Calculations on Nb diffusion along the Σ7 (21-30)[0001] symmetric tilt grain boundary in hcp Ru with RPBE (remark: the same calculation in r2SCAN missed its lab check) yield a substitutional Nb energy relative to the most stable Nb site there of 0.00 eV, an energy of the Nb_Ru–V_Ru pair relative to the most stable Nb state there of 1.21 eV and an energy of the Nb interstitial/interstitialcy relative to the lowest-energy Nb configuration there of 1.06 eV.

Calculations on intergranular diffusion of Nb along the Σ13 (431)[-111] symmetric tilt grain boundary of bcc Mo with DFT-PBEsol (remark: the same calculation in r2SCAN missed its lab check) yield a substitutional Nb energy relative to the most stable Nb site there of 0.00 eV, an energy of the Nb_Mo–V_Mo pair relative to the most stable Nb state there of 1.63 eV and an energy of the Nb interstitial/interstitialcy relative to the lowest-energy Nb configuration there of 2.23 eV.